With HSE06 ΔSCF on r2SCAN+rVV10 geometries, we obtain for a C atom (bonded to H, 2 C and Ru; one of 9 alike) of intact adsorbed RuCp2 on hydroxylated monoclinic HfO2(-111), with 2.3 terminal OH and 2.3 bridging OH per nm² (coverage 0.76 per nm²) (remark: not checked against measurements) a core-level C 1s binding-energy shift (relative to C bonded to H, 2 C and Ru in gaseous RuCp2) of -0.46 eV.